Simulation summary

According to optB88-vdW on rev-vdW-DF2 geometries, an ordered monolayer of the thiol C6H5F9S (R-SH → RS* + H*, R = 1H,1H,2H,2H-perfluorohexyl, H* on a surface anion) on clean rutile TiO₂(110) (remark: not checked against measurements; sensitive to the slab's thickness; a small difference, which magnifies errors) has a ΔE per added molecule (2.09 → 2.61 molecules/nm², ΔE < 0 favorable) of -1.2 eV.
At the r2SCAN ΔSCF on r2SCAN+rVV10 geometries level, an O atom (in C11H10Co2O5; bonded to C; one of 5 alike) of the adsorbed product of the step CCTBA → CO* + C11H10Co2O5* (CCTBA dissociates at its Co-C bond) on bare Al(111) slab (surface coverage 0.91 nm⁻²) (remark: not checked against measurements; the product may have lower forms) shows a ΔE_B(O 1s) + Φ(adsorbate-free surface), relative to gaseous Co2(CO)6(HC≡CtBu), O bonded to C of -2.51 eV, an initial-state part of the O 1s shift (relative to O bonded to C in gaseous CCTBA, after adding the adsorbate-free surface's work function) of -0.18 eV and a final-state (screening) part of the O 1s shift (relative to O bonded to C in gaseous CCTBA, after adding the adsorbate-free surface's work function) of -2.33 eV.